Computed values

## AuAlS2 [C2/c, no. 15], (001) surface plane, t_film = 14.6 Å
HSE12s results
calculated band gap: 2.29 eV

## Ir3Si [I4/mcm, no. 140], (101) surface plane, t_film = 6.6 Å
DFT-HSE06 results
density of states within about 0.2 eV of the Fermi level: 0.471 states/eV per atom

## InAl2GaP2Sb2 [P1]
PET-OMAD-S (machine-learned potential) results
longitudinal speed of sound in a polycrystal: 4.785 km/s
transverse speed of sound in a polycrystal: 2.633 km/s
elastic Debye temperature: 297.4 K

## Mn2Fe5Al [I4/mmm, no. 139], (100) surface plane, t_film = 3.9 Å
PBEsol+SOC results
remark: doubtful
net moment: 1.17 μB/atom

## Hf5IrNi2 [Fmmm, no. 69], neutral Ir-site vacancy (VIr), supercell of 32 atoms
DFT-HSE06 results
density of states within about 0.4 eV of the Fermi level: 0.720 states/eV per atom

## Sr4Mg5La [P4/mmm], (110) surface, 11.5 Å film
DFT-PBEsol results
work function: 2.87 eV

## Ca2Pt3AuGe4 [P-4m2, no. 115], neutral interstitial Au (Au_i), supercell of 30 atoms
DFT-PBEsol results
density of states within about 0.4 eV of the Fermi level: 0.417 states/eV per atom

## Ag2SiSe3 [Cmc21, no. 36]
revTPSS results
hole mass (harmonic mean over directions): 0.692 m_e

## Sc3IrGa2Al3, slab model of the (10-10) surface, ~12 Å thick, indexed on the ordered crystal's axes, outermost Ga replaced by Si
DFT (LDA) results
work function: 3.53 eV

## Zr3TaNb2N6 [P3m1, no. 156], W replacing Nb (WNb) (site 2 of 2), 1-in-8 replacement
mTASK results
density of states within about 0.4 eV of the Fermi level: 0.291 states/eV per atom

## rock-salt scandium monoselenide, Zn replacing Sc (ZnSc), 1-in-16 replacement
DFT-r2SCAN results
lattice constant a: 5.474 Å
mean distance from the doped site to its 6 nearest neighbours: 2.696 Å
change in volume per atom: 0.235 %

## Ge8S3Se3Te2 [Cm, no. 8]
DFT (LDA) results
calculated band gap: 0.84 eV

## β-BaV2P4O14, Cl replacing O (Cl_O) (site 5 of 7), 1-in-28 replacement
DFT-r2SCAN results
substitution energy: 3.59 eV

## Nb3B4 [Immm, no. 71]
r²SCAN+rVV10 results
energy of formation: -0.86 eV/atom

## Ga4Al2P3As3 [Pm, no. 6], neutral Al on the As site (AlAs) (site 1 of 3), supercell of 24 atoms
DD-RSH-CAM results
remark: doubtful
net spin moment of the cell: 0.500 μB
largest spin moment on one atom: 0.091 μB

## zinc molybdenum oxide (ZnMoO4) [C2/m, no. 12], neutral Mo-site vacancy (VMo) (site 2 of 2), supercell of 24 atoms
DFT-HSE06 results
calculated widest gap near the Fermi level: 4.147 eV
calculated gap between filled and empty levels: 4.147 eV
experiment: undoped ZnMoO4 (wolframite, P2/c): band gap 3.22 eV